First-principles data

CsPSSe$_{2}$ (#71) (+1.6% strain along the [100] axis, no transverse cell relaxation) was studied in r²SCAN, where its calculated minimum direct band gap equals 1.696 eV.
Zn$_{4}$Mg$_{3}$Se$_{7}$ (#146) was studied in HSE, where its calculated minimum direct band gap equals 2.859 eV.
rock salt SrO (uniaxial [111] strain of -1.6%) was studied in r²SCAN, where its calculated minimum direct band gap equals 3.853 eV. Experimentally, unstrained SrO (NaCl structure, Fm-3m) has a smallest direct gap of 5.79 eV (2 K, at X).
trigonal AgC$_{2}$N$_{3}$ ([0001]–[11$\bar{2}$0] shear strain: +6.75%) was studied in HISS, where its calculated minimum direct band gap equals 5.128 eV.
CdSiP$_{2}$ chalcopyrite (uniaxial [110] strain of +2.4%) was studied in HSE, where its calculated minimum direct band gap equals 1.853 eV. In the lab, unstrained CdSiP2 (chalcopyrite, I-42d) shows a smallest direct gap of 2.71 eV (90 K, thermoreflectance).
Within HSE, CdFeCs$_{2}$C$_{6}$N$_{6}$ (#225) (at 8 GPa) is found to have a calculated minimum direct band gap of 6.325 eV.
ZrS$_{2}$ (#166) (at 2 GPa) was studied in HSE06+D3(BJ), where its calculated minimum direct band gap equals 2.118 eV.
CsKH2S2 (Pm) (+1% biaxial strain in the (100) plane) was studied in HSE, where its calculated minimum direct band gap equals 4.021 eV.
Zn5Se3STe (Cm) (+2% biaxial strain in the (001) plane, other dimensions held) was studied in r²SCAN0, where its calculated minimum direct band gap equals 2.853 eV.
SnScIO$_{6}$ (#149) was studied in GGA-PBEsol, where its calculated minimum direct band gap equals 0.941 eV.
AgYSeS (#156) (under biaxial strain of +1% in the (0001) plane, other dimensions fixed) was studied in r²SCANh, where its calculated minimum direct band gap equals 2.752 eV.
Within evGW0@r²SCAN, orthorhombic Sb$_{2}$Se$_{3}$ (#62) (under biaxial strain of -3% in the (010) plane, other dimensions fixed) is found to have a calculated minimum direct band gap of 1.325 eV. Measurements on unstrained Sb2Se3 (orthorhombic, Pnma) find a smallest direct gap of 1.17 eV (298 K).
Within r²SCANh, Ba$_{3}$As$_{2}$P$_{4}$N$_{8}$O$_{6}$ (#2) (uniaxial [001] strain of -1.2%) is found to have a calculated minimum direct band gap of 5.252 eV, a strain energy of 1.031 meV atom⁻¹ and a σ (uniaxial, tension positive) of -2.012 GPa.
Ta$_{2}$BiInO$_{8}$ (#2) (-1.6% (001) biaxial strain) was studied in HSE, where its calculated minimum direct band gap equals 4.537 eV, its strain energy equals 5.336 meV atom⁻¹ and its average in-plane normal stress (+ tensile, − compressive) equals -4.262 GPa.
Within HSE, Li2BaSrAs2 (P-3m1) (on the lattice of Li2BaSrP2) is found to have a calculated minimum direct band gap of 1.663 eV.
Within LDA, LiCuGa2Se4 (I-4) (+0.75% uniaxial strain along [110]) is found to have a calculated minimum direct band gap of 0.835 eV.